With DFT (PBEsol), we obtain for the (001) surface plane of Ge₃NbSi₃Ta₂ (space group C2) (thickness t = 13.3 Å) a work function of 4.5 eV.
Calculations on a neutral missing Hf atom (VHf) (next to 6 S) in Hf₃S₄Se₂ (space group P3̄m1) (36-atom cell, chemical potentials of the pure elements) with DFT (PBE) (remark: doubtful: it includes the strain energy of another functional's geometry) yield a formation energy of 8.8 eV.
With r2SCAN meta-GGA, we obtain for the (112̄0) surface plane of AsIn₃NP (space group P3m1) (thickness t = 7.9 Å) a mean distance to the nearest neighbour of 2.342 Å, a distance between the film's outermost nuclei of 7.071 Å and a shortest distance between two atoms of 2.080 Å.
Calculations on a two-dimensional (2D) nanosheet of MoSeTaTe₃ with r2SCAN meta-GGA (remark: doubtful) yield a work function of 5.3 eV.
With vdW-DF-cx, we obtain for a neutral Ge vacancy (site 1 of 2) in Ge2PbC3 (space group P3m1) (24-atom cell) a density of states within about 0.4 eV of the Fermi level of 0.157 states/eV per atom.
Calculations on the (101) surface plane of platinum(II) sulfide (PtS) (space group P4₂/mmc) (thickness t = 12.2 Å) with RPBE yield an ionization energy of 5.3 eV.
With LAK, we obtain for the (100) surface plane of Cl₂ILi₃ (space group I4/mmm) (thickness t = 5.8 Å) (remark: doubtful: it includes the strain energy of another functional's geometry) a surface energy of 0.3 J/m².
With PET-OMAD-S (machine-learned potential), we obtain for the (001) surface of MgC2 (space group I4/mmm) (8.4 Å film) a surface energy of 1.1 J/m².
Calculations on Hf₂NbO₁₂Sr₄Zr (space group I4/mmm) with MACE-MPA-0 (machine-learned potential) (remark: doubtful: the cell and its end members may not have kept one structure) yield an energy of mixing from Sr2HfNbO6 and Sr2HfZrO6 in the P4/mmm structure of -13.75 meV/atom.
Calculations on LaB12 (space group Fm-3m) with PBE+D3 yield a density of states within about 0.4 eV of the Fermi level of 0.082 states/eV per atom.
With PET-OMAD-S (machine-learned potential), we obtain for a neutral missing Mo atom (VMo) in ordered W₀.₈Mo₀.₂N (space group P6̄m2) (40-atom cell, chemical potentials of the pure elements) a formation energy of -1.4 eV.
Calculations on ordered Zr₀.₅Ti₀.₅N (space group P6̄m2) with DFT (PBE) (remark: doubtful: it includes the strain energy of another functional's geometry) yield a formation energy of -1.6 eV per atom.